We ran SevenNet-l3i5 (machine-learned potential) on PbSn4Se5 (C2/m, monoclinic) and found that its bulk modulus B is 46 GPa.